Calculations on a neutral titanium vacancy (V_Ti) (6-fold site) in Ti3C2As in P63/mmc (48-atom cell) with HSE06 yield a density of states within about 0.4 eV of the Fermi level of 0.333 states/eV per atom. Calculations on As substituting for Al in TaCo2Al in Fm-3m (1 in 8) with MACE-MPA-0 (machine-learned potential) yield a substitution energy of 1.78 eV. With LDA, we obtain for tetragonal tungstic oxide in P4/ncc a calculated widest gap near the Fermi level of 0.346 eV and a calculated gap between filled and empty levels of 0.346 eV. As measured, WO3 (P21/c) has a band gap of 2.6 eV (n-type). Calculations on a (100)-oriented surface of BaNb2O6 (barium metaniobate) in Pbam (12.1 Å film) with HSEsol yield an ionization energy of 6.86 eV. Calculations on Pd3ZnIn2 in P4/mmm with r2SCAN+SOC (remark: doubtful: it includes the strain energy of another functional's geometry) yield an energy of formation of -0.55 eV/atom. With PBEsol, we obtain for a (010)-oriented In2GaP2Sb surface in Imm2 (12.5 Å film) an electron affinity of 3.90 eV. With WC, we obtain for a barium dopant on a lanthanum site (Ba_La) (14-fold site) in La3GaAl3 in P-1 (1 in 12) (remark: doubtful: the cells may differ in a second way, such as a distortion that only some of them made, so their differences needn't come from the stated change) a density of states within about 0.4 eV of the Fermi level of 0.896 states/eV per atom. Calculations on a (110)-oriented TaCu2Al surface in P4/mmm (8.1 Å film) with HSE06 (remark: doubtful) yield a density of states within about 0.2 eV of the Fermi level of 0.377 states/eV per atom.